* GaAl3P4 [P-43m], Ce on Ga's site, an ordered alloy: G0W0 from r2SCAN + r2SCAN relaxation energies (remark: less sure for a partly filled d or f shell; a doubtful quasiparticle; not converged with the cell's size; not checked against measurements) transition level ε(+/0) measured from the VBM 0.69 eV
* HfZrO4 [Pc], vacancy of Hf, net spin 1 μB at charge -1 and 0 μB at charge -2: r²SCAN (remark: this method missed its lab check) transition level ε(−/2−) measured from the VBM 1.11 eV, transition level ε(−/2−) measured down from the CBM 3.35 eV
* corundum (Al2O3), Pt_Al, net magnetization 0 μB (q = +1), 1 μB (q = 0): HISS (remark: this method missed its lab check) transition level ε(+/0) measured from the VBM 4.62 eV, transition level ε(+/0) measured down from the CBM 4.83 eV
* baddeleyite-type HfO2, S_O–Ta_Hf complex, ground-state structure at each charge state q: DD-r2SCAN (remark: its two charges lie on unlike sites or axes; not checked against measurements) transition level ε(+/0) measured from the VBM 4.74 eV, dε(+1/0)/dP, referenced to the VBM 17 meV/GPa, pressure derivative of the (+1/0) level depth below the conduction-band minimum -9 meV/GPa
* Al3InP4 [P-43m], Sn_P, atomically ordered alloy: DD-RSH-CAM (remark: this method missed its lab check) transition level ε(+/0) measured from the VBM 0.66 eV, transition level ε(+/0) measured down from the CBM 1.89 eV, transition level ε(0/−) measured from the VBM 1.19 eV, transition level ε(0/−) measured down from the CBM 1.36 eV
* 4H-SiC [P63mc], P on C's site next to P on Si's site, on the hexagonal site of C and the quasi-cubic site of Si, net spin 1 μB at charge +1 and 0 μB at charge 0: DD-r2SCAN (remark: one charge is never the lowest (negative U)) transition level ε(+/0) measured from the VBM 2.64 eV, transition level ε(+/0) measured down from the CBM 0.86 eV
* tetragonal O3PbTi [P4mm], Rh_Pb: G0W0 from r2SCAN + r2SCAN relaxation energies (remark: less sure for a partly filled d or f shell; a charge may not be stable; the host's gap is unsure; not converged with the cell's size; not checked against measurements) transition level ε(2+/+) measured from the VBM 0.19 eV, transition level ε(+/0) measured from the VBM 1.30 eV, transition level ε(0/−) measured from the VBM 1.42 eV
* monoclinic O2Zr [P21/c], Ta_Zr–Y_Zr complex, ground-state structure at each charge state q: HSEsol (remark: not checked against measurements) transition level ε(+/0) measured from the VBM 0.31 eV, dε(+1/0)/dP, referenced to the VBM 7 meV/GPa, pressure derivative of the (+1/0) level depth below the conduction-band minimum 0 meV/GPa
* Al3As4In [P-43m], Au_Al, atomically ordered alloy: DD-RSH-CAM (remark: spin-orbit coupling matters here, and is left out; less sure for a partly filled d or f shell; a lower state may be missing) transition level ε(+/0) measured from the VBM 0.35 eV, transition level ε(+/0) measured down from the CBM 1.90 eV, transition level ε(0/−) measured from the VBM 0.72 eV, transition level ε(0/−) measured down from the CBM 1.53 eV
* cubic O3Y2, Vac_Y, Y sublattice position coordinated by 6 O atoms, mean separation 2.28 Å, total spin magnetization 0 μB (charge state -1), 1 μB (charge state -2), metastable state of the -2 defect: DD-r2SCAN (remark: one charge is never the lowest (negative U)) transition level ε(−/2−) measured from the VBM 2.32 eV, transition level ε(−/2−) measured down from the CBM 4.50 eV
* 2H-MoSe2, Ba_Mo: r2SCAN+rVV10 with HSE06 band edges transition level ε(−/2−) measured from the VBM 0.88 eV, transition level ε(−/2−) measured down from the CBM 0.51 eV
* α-N4Si3, Mn_i: HSE06 (remark: a lower state may be missing; less sure for a partly filled d or f shell; a charge may not be stable; the carriers may be the host's own; the host's gap may be too narrow; this method missed its lab check) transition level ε(3−/4−) measured from the VBM 6.10 eV, transition level ε(3−/4−) measured down from the CBM 0.03 eV
* tausonite (O3SrTi), Pb_Ti: r2SCAN with HSE06 band edges (remark: spin-orbit coupling matters here, and is left out; a charge may not be stable; the host's gap is unsure) transition level ε(0/2−) measured from the VBM 3.11 eV, transition level ε(0/2−) measured down from the CBM 0.22 eV
* rhombohedral BaO3Ti, Nb_Ti: HSE06 (remark: less sure for a partly filled d or f shell; the host's gap is unsure; this method missed its lab check) transition level ε(+/0) measured from the VBM 3.45 eV, transition level ε(+/0) measured down from the CBM 0.71 eV
* AlInP2 [P-4m2], Li_In: HSE06 (remark: may be too deep) transition level ε(0/−) measured from the VBM 0.27 eV, transition level ε(0/−) measured down from the CBM 1.99 eV, transition level ε(−/2−) measured from the VBM 0.60 eV, transition level ε(−/2−) measured down from the CBM 1.67 eV
* Al2AsSb [P-4m2], Mn_i, atomically ordered alloy: r2SCAN+rVV10 with HSE06 band edges (remark: a lower state may be missing; spin-orbit coupling matters here, and is left out; less sure for a partly filled d or f shell) transition level ε(2+/+) measured from the VBM 0.75 eV, transition level ε(2+/+) measured down from the CBM 0.58 eV
* W-site Nb next to a Se-site P in an unsupported 2H-WSe2 monolayer: r2SCAN+rVV10+SOC (remark: such values missed their lab check) transition level ε(−/2−) measured from the VBM 1.26 eV, transition level ε(−/2−) measured down from the CBM 0.15 eV, position of the -1/-2 defect transition level relative to E_vac -3.82 eV
* MgO, Ge_Mg, net magnetization 0 μB (q = +2), 1 μB (q = +1): HSE06 (remark: one charge is never the lowest (negative U)) transition level ε(2+/+) measured from the VBM 4.51 eV, transition level ε(2+/+) measured down from the CBM 2.03 eV
* rhombohedral FOY [R-3m], N_O: G0W0 from r2SCAN + r2SCAN relaxation energies (remark: the host's gap may be too narrow; not converged with the cell's size; not checked against measurements) transition level ε(0/−) measured from the VBM 2.97 eV
* monoclinic ordered Sc0.125Al0.875N [Cm], substitutional bismuth impurity at the aluminum site, atomically ordered alloy, substitution at the 2a Wyckoff site, 4 neighbouring N atoms, average site–N distance 1.91 Å: G0W0 from r2SCAN + r2SCAN relaxation energies (remark: spin-orbit coupling matters here, and is left out; the host's gap may be too narrow; not converged with the cell's size; not checked against measurements) transition level ε(2+/+) measured from the VBM 1.88 eV, transition level ε(+/0) measured from the VBM 2.46 eV, transition level ε(0/−) measured from the VBM 4.58 eV, transition level ε(−/2−) measured from the VBM 4.80 eV